First-principles data

Task: estimate the r²SCAN on HSE06 geometries result for a substitutional S dopant paired with interstitial H in silicon (charge 0, spin 1/2, about C3v symmetry, nucleus: Si with 4 Si at 2.35 to 2.37 Å, 3.81 Å from the atom with the most spin, mean of 6 alike) (remark: the cell is far too small for this state; the isotropic part lacks core polarization).
Answer: Fermi-contact hyperfine coupling a for silicon-29 -22.1 MHz and anisotropic part b of the silicon-29 hyperfine interaction (where A∥ = a + 2b) -1.12 MHz

Q: What does DD-PBE0 on HSE06 geometries give for Cl on C's site next to P on Si's site in 4H-SiC [P63mc] (4H polytype, charge +1, spin 1/2, on the hexagonal site of C and the hexagonal site of Si, about Cs symmetry, nucleus: Si with 3 C at 1.83 Å and 1 Cl at 2.46 Å, with the most spin) (remark: the isotropic part lacks core polarization)?
A: The Fermi-contact hyperfine coupling a for silicon-29 is -89.2 MHz and the anisotropic part b of the silicon-29 hyperfine interaction (where A∥ = a + 2b) is -41.4 MHz.